La2Cr4SiGe3C2 (I4mm)
functional: DFT (PBEsol)
remark: doubtful: the cell and its end members may not have kept one structure
mixing energy relative to LaCr₂Si₂C and LaCr₂Ge₂C in the P4/mmm structure: 0.032 meV per atom